First-principles data

| Compound | Space group | Case | lab value | Functional | Result |
|---|---|---|---|---|---|
| W3Mo2Si10 | C2/m | +2% uniaxial strain along [010] | - | GGA-PBEsol | lattice parameter a 12.33 Å; b 3.264 Å; cell parameter along the c axis 10.07 Å; crystallographic density D_x 8.395 g/cm³; average distance from each atom to its closest neighbor 2.588 Å; d_min(W–first shell) 2.612 Å |
| BaEu2WO6 | R-3, rhombohedral | - | - | PBE+U | lattice parameter a 6.273 Å; cell parameter along the c axis 14.61 Å |
| Ti2TaAlC2 | P63/mmc, hexagonal | ε_biax = -2.4% in the (0001) plane | - | GGA-PBEsol | lattice parameter a 3.015 Å; cell parameter along the c axis 18.82 Å; crystallographic density D_x 7.346 g/cm³; average distance from each atom to its closest neighbor 2.213 Å; d_min(C–first shell) 2.057 Å; longest C bond length in the first coordination shell 2.207 Å |
| Y2CdS4 | Fd-3m, cubic | under 1.5 GPa | Y2CdS4 (spinel, Fd-3m) at ambient pressure: a = 11.172 Å, density 3.94 g/cm³ (calculated from X-ray cell) | LDA | lattice parameter a 10.94 Å; crystallographic density D_x 4.244 g/cm³; average distance from each atom to its closest neighbor 2.536 Å; average distance from the S site to its 4 nearest neighbors 2.624 Å |